With DFT (PBEsol), we obtain for YMoN3 (space group P21/m) (remark: without LO-TO splitting) a highest optical phonon frequency at Γ of 939 cm⁻¹.